Cu<sub>2</sub>O<sub>3</sub>Si (Cmc2<sub>1</sub>) by GGA-PBEsol (remark: doubtful: it relaxed to a cell whose proportions differ from the given one's by over 8%; without LO-TO splitting) → highest-frequency Γ mode without LO–TO splitting 1013 cm^-1
Cl<sub>2</sub>I<sub>2</sub>MgRb<sub>2</sub> (I4/mmm), substitutional Se on the I site, 1 in 10 by r²SCAN (remark: doubtful) → calculated widest DOS gap near the Fermi level E<sub>F</sub> 3.527 eV, calculated ε(lowest unoccupied) − ε(highest occupied) 0.000 eV
Fe3Co2Pt3Ni4 (Pm), neutral Pt vacancy (next to 3 Co, 4 Fe, 1 Ni and 4 Pt), 24-atom cell by GGA-PBEsol → mean outward displacement of first-shell atoms from the defect site -0.066 Å, maximum host-atom displacement Δr<sub>max</sub> 0.110 Å
lanthanum gold antimonide (LaAu<sub>4</sub>Sb) (F-43m), neutral vacancy on the La sublattice, 24-atom cell by HSE06 → mean density of states in a window of roughly ±0.4 eV centred on E<sub>F</sub> 0.295 states/eV per atom
A15 Nb3Sn (Pm-3n), Ca substituting for Sn, 1 in 8 by GGA-PBEsol → mean density of states in a window of roughly ±0.4 eV centred on E<sub>F</sub> 1.109 states/eV per atom
LaCu10In (Pmmm) by GGA-PBEsol → mean density of states in a window of roughly ±0.4 eV centred on E<sub>F</sub> 0.406 states/eV per atom
titanium iron platinum antimonide (Ti<sub>2</sub>FePtSb<sub>2</sub>) (I-42d), (110) surface, 6.4 Å film by HISS → calculated minimum direct energy gap 0.861 eV
zirconium cobalt germanide (Zr<sub>4</sub>Co<sub>7</sub>Ge<sub>6</sub>) (Im-3m), substitutional In on the Zr site, 1 in 8 by r²SCAN → mean density of states in a window of roughly ±0.4 eV centred on E<sub>F</sub> 0.514 states/eV per atom
scandium silver carbide (Sc<sub>2</sub>Ag<sub>2</sub>C) (R-3m), (10-11) surface, 11.2 Å film by r²SCAN+rVV10 → mean density of states in a window of roughly ±0.2 eV centred on E<sub>F</sub> 0.503 states/eV per atom
La2In (Pnma), (010) surface, 8.3 Å film by GGA-PBEsol → surface energy γ 0.84 J/m^2
RuNi<sub>5</sub> intermetallic (Pmmn), (010) surface, 3.7 Å film by PBEsol+DMFT → maximum dynamically screened moment of a d shell in the paramagnetic state 0.441 μ_B, highest instantaneous on-site magnetic moment of the d electrons 1.594 μ_B, quasiparticle mass renormalization 2.495
scandium tungsten bismuth oxide (Sc<sub>2</sub>WBiO<sub>8</sub>) (Cmmm), substitutional S on the O site (next to 2 Sc and 1 W), 1 in 16 by r²SCAN → mean density of states in a window of roughly ±0.4 eV centred on E<sub>F</sub> 0.236 states/eV per atom